Simulation summary

formula; space group; case; theory; remark; surface energy σ [J/m^2]
Zr2Nb3Re; R-3m; (0001) surface; DFT (r2SCAN); -; 2.49
NbNa16Rb8Sb7Se32; No. 121; (101) facet; DFT (r2SCAN); may be polar; 0.36
Cd3SiO5; No. 129; (201) facet; r2SCAN+rVV10; -; 1.26
Pd5Se8; No. 216; (211) facet; r2SCAN+rVV10; -; 0.63
Ba3SrTi4O12; I4mm; (211) surface; DFT (r2SCAN); may be polar; 2.02
Sn4PbTe5; No. 139; (001) facet; r2SCAN+rVV10; -; 0.34
BiMg2O6As; No. 63; (221) facet; r2SCAN+rVV10; -; 0.98
VCu3Se3S; No. 160; (11-20) facet; DFT (r2SCAN); -; 0.67
Pd8Ag; I4/mmm; (100) surface; DFT (r2SCAN); -; 1.69
RhCd7Hg8O16; No. 12; (010) facet; DFT (r2SCAN); -; 0.52
AlTcZr2; No. 225; (331) facet; DFT (r2SCAN); -; 1.92
ReWHf; No. 74; (112) facet; DFT (r2SCAN); -; 3.23